Task: estimate the r²SCAN result for HfAg2Zn3 (P6/mmm, no. 191).
Answer: optical reflectivity R at 450 nm 49 %, optical reflectivity R at 550 nm 55 %, optical reflectivity R at 633 nm 62 % and optical reflectivity R at 650 nm 62 %

Task: estimate the r²SCAN result for Tb2Ru3Ge5 (Ibam, no. 72).
Answer: optical reflectivity R at 450 nm 44 %, optical reflectivity R at 550 nm 45 %, optical reflectivity R at 633 nm 44 % and optical reflectivity R at 650 nm 44 %

Task: estimate the r²SCAN result for Sc6HfIn (P4/mmm, no. 123).
Answer: optical reflectivity R at 450 nm 46 %, optical reflectivity R at 550 nm 53 %, optical reflectivity R at 633 nm 55 % and optical reflectivity R at 650 nm 55 %

Task: estimate the r²SCAN result for TiCuIn2 (P4/mmm, no. 123).
Answer: optical reflectivity R at 450 nm 42 %, optical reflectivity R at 550 nm 48 %, optical reflectivity R at 633 nm 47 % and optical reflectivity R at 650 nm 46 %